| crystal | space group | functional | dip position in the reflection spectrum [nm] | reflectivity at the bottom of the spectral dip [%] |
|---|---|---|---|---|
| Au3GaSn2 | I4/mmm | r2SCAN | 670 | 79 |